Simulation summary

Crystal & Case & Functional & Remark & Energy of the heaped or upright form less the flat-lying form [eV] \\
\hline
Pt_2 cluster on monolayer WS$_{2}$ & unreacted with the surface & rev-vdW-DF2 & the same calculation in r2SCAN+rVV10 missed its lab check & 0.52 \\
Sn_n (n = 2) on O-precovered Ru(0001) (¼ ML O in hcp hollows, 2×2 periodicity) & unreacted with the surface & r2SCAN+rVV10 & this method missed its lab check; the slab's magnetism may be an artefact & 2.50 \\
a 4-atom Ti cluster on TiN(111), with a full layer of O in the places of the next N & unreacted with the surface & r2SCAN+rVV10 & this method missed its lab check; rests on an intact structure that is metastable against reacting with the surface; its magnetic state differs between methods; an idealized termination & 0.89 \\
Ag_6 cluster on the clean MgO(100) surface & unreacted with the surface & GGA-PBEsol & the same calculation in r2SCAN+rVV10 missed its lab check & 0.01 \\